Calculated properties

With transition-state theory on r²SCAN+rVV10 (no better than guessing on published processes), we obtain for the initial uptake of tetrakis(tert-butoxo)hafnium with no inhibitor on clean Cu(111) compared with amorphous InGaZnO4 with an OH density of 6.9 nm⁻² (precursor at 10 Pa) (remark: this method missed its lab check on sticking probabilities; first steps on ideal surfaces, not a film's selectivity; one patch of a glass that a learned potential made; the limits are for a further step that takes 1 s or no time; the slab has a lower form; this approach missed its lab check on selectivity; uptake on InGaZnO4 may be too high) a lower limit of log_10[R_uptake(Cu(111))/R_uptake(InGaZnO4)] at 350 °C of -3.9 and an upper limit of log10 of the uptake rate on Cu(111) over that on InGaZnO4 at 350 °C of -0.2.